DFT results

We ran transition-state theory on rev-vdW-DF2//r2SCAN+rVV10 on the reaction [C4H9S]* + TiI4 → I* + [C4H9S]TiI3 at a full inhibitor layer of butanethiol (bound by BuSH → C4H9S* + ½ H2; 5.6 per nm²) on bare TiN(100) (1.78 nm² cell, gas at 10 Pa) (remark: not checked against measurements; from a constrained structure, not a true saddle; its electronic state is in doubt; the final products' energy is unknown; the reference layer relaxed to a lower form; the top may be a constrained point on the way into the layer; with estimated vibrations) and found that its log10 of the net rate per site in s⁻¹ at 250 °C, for this reaction in the absence of competing ones is -38.6, its log10 of the net rate per site in s⁻¹ at 400 °C, for this reaction in the absence of competing ones is -30.3 and its log10 of the net rate per site in s⁻¹ at 550 °C, for this reaction in the absence of competing ones is -25.0.
We ran transition-state theory on rev-vdW-DF2//r2SCAN+rVV10 on the reaction [C4H9S]* + MoCl5 → Cl* + [C4H9S]MoCl4 at a full inhibitor layer of butanethiol (bound by BuSH → C4H9S* + ½ H2; 5.4 per nm²), less one molecule per cell, on clean Pt(111) (at a gas pressure of 10 Pa, in a 1.67 nm² simulation cell) (remark: not checked against measurements; a lower path may exist; from a constrained structure, not a true saddle; the products lie above the transition state; the separated products may be too high; the top may be a constrained point on the way into the layer; with estimated vibrations) and found that its log10 of the net rate per site in s⁻¹ at 250 °C, for this reaction in the absence of competing ones is -0.5, its log10 of the net rate per site in s⁻¹ at 400 °C, for this reaction in the absence of competing ones is 0.9 and its log10 of the net rate per site in s⁻¹ at 550 °C, for this reaction in the absence of competing ones is 1.7.
When the reaction MoO2Br2 → MoO2Br2* (between the inhibitors) at a full inhibitor layer of butanethiol (bound by BuSH → C4H9S* + ½ H2; 6.1 per nm²), less one molecule per cell, on bare W(110) (1.48 nm² cell, gas at 10 Pa) is calculated with transition-state theory on optB88-vdW//r2SCAN+rVV10 (remark: not checked against measurements; from a constrained structure, not a true saddle; other bonds change too; the adsorbed precursor is ionized, so this holds only at about one per cell; the inhibitors move aside, over an unknown barrier; the reference layer relaxed to a lower form; the top may be a constrained point on the way into the layer; with estimated vibrations), the log10 of the net rate per site in s⁻¹ at 250 °C, for this reaction in the absence of competing ones is 1.7, the log10 of the net rate per site in s⁻¹ at 400 °C, for this reaction in the absence of competing ones is 1.1 and the log10 of the net rate per site in s⁻¹ at 550 °C, for this reaction in the absence of competing ones is 0.7.
When the reaction C5H9O2* → C5H9O* + O* at a full inhibitor layer of pivalic acid (bound by tBuCOOH → C5H9O2* + ½ H2; 3.8 per nm²) on bare Ru(0001) (1.57 nm² cell) is calculated with transition-state theory on rev-vdW-DF2//r2SCAN+rVV10 (remark: r2SCAN+rVV10 missed its lab check on layers' densities and losses; faster ways of decomposing weren't searched; the loss may only thin the layer; the product can fall back, so it assumes a further step that takes 1 s; the products may lie far above their lowest places; with estimated vibrations), the log10 of the net rate per site in s⁻¹ at 150 °C, for this reaction in the absence of competing ones is -4.4, the log10 of the net rate per site in s⁻¹ at 250 °C, for this reaction in the absence of competing ones is -3.6, the log10 of the net rate per site in s⁻¹ at 350 °C, for this reaction in the absence of competing ones is -3.1 and the log10 of the net rate per site in s⁻¹ at 450 °C, for this reaction in the absence of competing ones is -2.7.
When the reaction O-H* + MoCl5 → O-MoCl4* + HCl at a full inhibitor layer of octylphosphonic acid (bound by OctPO3H2 → OctPO3H2*; 4.5 per nm²) on amorphous Al2O3 with 7.2 OH per nm² (1.11 nm² cell, gas at 10 Pa) is calculated with transition-state theory on HSE06-D3(BJ)//r2SCAN+rVV10 (remark: not checked against measurements; from a constrained structure, not a true saddle; one patch of a glass that a learned potential made; the final products' energy is unknown; the reference layer relaxed to a lower form; the slab has a lower form; with estimated vibrations), the log10 of the net rate per site in s⁻¹ at 250 °C, for this reaction in the absence of competing ones is -49.0, the log10 of the net rate per site in s⁻¹ at 400 °C, for this reaction in the absence of competing ones is -38.6 and the log10 of the net rate per site in s⁻¹ at 550 °C, for this reaction in the absence of competing ones is -32.0.
When the reaction HfCl4 → HfCl3* + Cl* at a full inhibitor layer of (dimethylamino)trimethylsilane (bound by SiMe3(NMe2) → SiC5H14N* + ½ H2; 1.9 per nm²), less one molecule per cell, on bare cubic TaN(100), distorted (1.54 nm² cell, gas at 10 Pa) is calculated with transition-state theory on rev-vdW-DF2//r2SCAN+rVV10 (remark: not checked against measurements; its electronic state is in doubt; the ideal slab's distortion is peculiar to this cell; the product can fall back, so it assumes a further step that takes 1 s; with estimated vibrations), the log10 of the net rate per site in s⁻¹ at 150 °C, for this reaction in the absence of competing ones is 0.1, the log10 of the net rate per site in s⁻¹ at 250 °C, for this reaction in the absence of competing ones is 0.1 and the log10 of the net rate per site in s⁻¹ at 350 °C, for this reaction in the absence of competing ones is 0.0.
We ran transition-state theory on r2SCAN+rVV10 on the reaction RuCpEt(CO)2 → Ru(C5H5)(CO)2* + Et* (RuCpEt(CO)2 = dicarbonyl(cyclopentadienyl)(ethyl)ruthenium) on clean Cu(111) (at a gas pressure of 10 Pa, in a 0.88 nm² simulation cell) (remark: this method missed its lab check on sticking probabilities; a lower path may exist; the product can fall back, so it assumes a further step that takes 1 s; the saddle may be that of another motion) and found that its log10 of the net rate per site in s⁻¹ at 150 °C, for this reaction in the absence of competing ones is -1.5, its log10 of the net rate per site in s⁻¹ at 250 °C, for this reaction in the absence of competing ones is -1.3, its log10 of the net rate per site in s⁻¹ at 350 °C, for this reaction in the absence of competing ones is -1.1 and its log10 of the net rate per site in s⁻¹ at 450 °C, for this reaction in the absence of competing ones is -1.5.
We ran transition-state theory on rev-vdW-DF2//r2SCAN+rVV10 on the reaction HfCl4 → HfCl3* + Cl* at a full inhibitor layer of phenylphosphonic acid (bound by PhPO3H2 + OH* → PC6H5O3* + H* + H2O; 3.3 per nm²), less one molecule per cell, on amorphous HfO2 film surface with an areal OH density of 6.7/nm² (at a gas pressure of 10 Pa, in a 1.19 nm² simulation cell) (remark: not checked against measurements; in the adsorbed product the ligand only bridges to the surface; one patch of a glass that a learned potential made; the product can fall back, so it assumes a further step that takes 1 s; with estimated vibrations) and found that its log10 of the net rate per site in s⁻¹ at 150 °C, for this reaction in the absence of competing ones is -6.8, its log10 of the net rate per site in s⁻¹ at 250 °C, for this reaction in the absence of competing ones is -7.1 and its log10 of the net rate per site in s⁻¹ at 350 °C, for this reaction in the absence of competing ones is -8.1.
When the reaction [C6H6N]* + Ru(EtCp)2 → EtCp* + [C6H6N]Ru(EtCp) (Ru(EtCp)2 = bis(ethylcyclopentadienyl)ruthenium) at a full inhibitor layer of aniline (bound by aniline + OH* → C6H6N* + H2O; 3.3 per nm²) on hydroxylated h-La2O3(0001) with 10.0 OH nm⁻² (at a gas pressure of 10 Pa, in a 1.20 nm² simulation cell) is calculated with transition-state theory on ωB97M-V//r2SCAN+rVV10 (remark: not checked against measurements; from a constrained structure, not a true saddle; the final products' energy is unknown; the slab has a lower form; the surface has many forms, and lower ones may exist; with estimated vibrations), the log10 of the net rate per site in s⁻¹ at 150 °C, for this reaction in the absence of competing ones is -60.4, the log10 of the net rate per site in s⁻¹ at 250 °C, for this reaction in the absence of competing ones is -49.1 and the log10 of the net rate per site in s⁻¹ at 350 °C, for this reaction in the absence of competing ones is -41.5.
When the reaction [C6H17N2Si]* + Ru(tmm)(CO)3 → [C6H17N2Si]Ru(tmm)(CO)2* + CO (Ru(tmm)(CO)3 = tricarbonyl(trimethylenemethane)ruthenium) at a full inhibitor layer of bis(dimethylamino)dimethylsilane (bound by SiMe2(NMe2)2 → SiC6H17N2* + ½ H2; 2.0 per nm²) on clean Mo(110) (at a gas pressure of 10 Pa, in a 1.54 nm² simulation cell) is calculated with transition-state theory on rev-vdW-DF2//r2SCAN+rVV10 (remark: not checked against measurements; an upper limit; from a constrained structure, not a true saddle; the final products' energy is unknown; the true top may be higher; with estimated vibrations), the log10 of the net rate per site in s⁻¹ at 150 °C, for this reaction in the absence of competing ones is -20.4 and the log10 of the net rate per site in s⁻¹ at 250 °C, for this reaction in the absence of competing ones is -17.1.
We ran transition-state theory on optB88-vdW//r2SCAN+rVV10 on the reaction F* + MoOCl4 → Cl* + MoOFCl3 on amorphous SiO2 with 4.1 F per nm² (1.45 nm² cell, gas at 10 Pa) (remark: r2SCAN+rVV10 missed its lab check on sticking probabilities; a higher saddle may lie on the way; one patch of a glass that a learned potential made; the slab has a lower form) and found that its log10 of the net rate per site in s⁻¹ at 150 °C, for this reaction in the absence of competing ones is -7.7, its log10 of the net rate per site in s⁻¹ at 250 °C, for this reaction in the absence of competing ones is -6.5, its log10 of the net rate per site in s⁻¹ at 350 °C, for this reaction in the absence of competing ones is -5.6 and its log10 of the net rate per site in s⁻¹ at 450 °C, for this reaction in the absence of competing ones is -4.9.
We ran transition-state theory on HSE06-D3(BJ)//r2SCAN+rVV10 on the reaction Si-H* + MoO2Cl2 → Si-(MoO2Cl2·H)* on Si(100)-(2×1), with one H on each dimer atom (1.18 nm² cell, gas at 10 Pa) (remark: r2SCAN+rVV10 missed its lab check on sticking probabilities; a lower, reacted state exists; the product can fall back, so it assumes a further step that takes 1 s; with estimated vibrations) and found that its log10 of the net rate per site in s⁻¹ at 150 °C, for this reaction in the absence of competing ones is -4.5, its log10 of the net rate per site in s⁻¹ at 250 °C, for this reaction in the absence of competing ones is -6.2, its log10 of the net rate per site in s⁻¹ at 350 °C, for this reaction in the absence of competing ones is -7.4 and its log10 of the net rate per site in s⁻¹ at 450 °C, for this reaction in the absence of competing ones is -8.2.
We ran transition-state theory on ωB97M-V//r2SCAN+rVV10 on the reaction PH2(tBu) → PH(tBu)* + H* (PH2(tBu) = (tert-butyl)phosphine) on H-terminated Ge(100)-(2×1), one H per surface dimer atom (at a gas pressure of 10 Pa, in a 1.28 nm² simulation cell) (remark: r2SCAN+rVV10 missed its lab check on sticking probabilities; the product can fall back, so it assumes a further step that takes 1 s) and found that its log10 of the net rate per site in s⁻¹ at 150 °C, for this reaction in the absence of competing ones is -12.2, its log10 of the net rate per site in s⁻¹ at 250 °C, for this reaction in the absence of competing ones is -10.0, its log10 of the net rate per site in s⁻¹ at 350 °C, for this reaction in the absence of competing ones is -10.1 and its log10 of the net rate per site in s⁻¹ at 450 °C, for this reaction in the absence of competing ones is -10.5.
When the reaction Ru(acac)2* + H2 → RuH(acac)* + Hacac on amorphous MoO3 with 4.1 OH per nm² (a model of molybdenum's native oxide), carrying the product of O-H* + Ru(acac)3 → O-Ru(acac)2* + Hacac (at a gas pressure of 10 Pa, in a 1.46 nm² simulation cell) is calculated with transition-state theory on rev-vdW-DF2//r2SCAN+rVV10 (remark: not checked against measurements; one patch of a glass that a learned potential made; the precursor's own reaction is doubtful), the log10 of the net rate per site in s⁻¹ at 150 °C, for this reaction in the absence of competing ones is -15.2, the log10 of the net rate per site in s⁻¹ at 250 °C, for this reaction in the absence of competing ones is -12.0, the log10 of the net rate per site in s⁻¹ at 350 °C, for this reaction in the absence of competing ones is -9.5 and the log10 of the net rate per site in s⁻¹ at 450 °C, for this reaction in the absence of competing ones is -7.8.
When the reaction C4H12NSi* + H2O → C4H13NSi + OH* at a full inhibitor layer of bis(dimethylamino)dimethylsilane (bound by SiMe2(NMe2)2 → SiC4H12N* + C2H6N*; 1.3 per nm²) on clean (001) surface of C54-type TiSi2 (at a gas pressure of 10 Pa, in a 1.57 nm² simulation cell) is calculated with transition-state theory on r2SCAN+rVV10 (remark: this method missed its lab check on layers' densities and losses; the slab has a lower form), the log10 of the net rate per site in s⁻¹ at 150 °C, for this reaction in the absence of competing ones is 3.8, the log10 of the net rate per site in s⁻¹ at 250 °C, for this reaction in the absence of competing ones is 3.4, the log10 of the net rate per site in s⁻¹ at 350 °C, for this reaction in the absence of competing ones is 3.0 and the log10 of the net rate per site in s⁻¹ at 450 °C, for this reaction in the absence of competing ones is 2.8.
When the reaction Hf(NMe2)4 → Hf(NMe2)3* + NMe2* (Hf(NMe2)4 = tetrakis(dimethylamido)hafnium) at a full inhibitor layer of aniline (bound by aniline → C6H6N* + ½ H2; 3.4 per nm²) on bare WC(0001), ending in W (0.88 nm² cell, gas at 10 Pa) is calculated with transition-state theory on r2SCAN+rVV10 (remark: not checked against measurements; crowded by its periodic images; from a constrained structure, not a true saddle; the final products' energy is unknown; the layer has a lower form; with estimated vibrations), the log10 of the net rate per site in s⁻¹ at 150 °C, for this reaction in the absence of competing ones is -73.8, the log10 of the net rate per site in s⁻¹ at 250 °C, for this reaction in the absence of competing ones is -61.0 and the log10 of the net rate per site in s⁻¹ at 350 °C, for this reaction in the absence of competing ones is -52.3.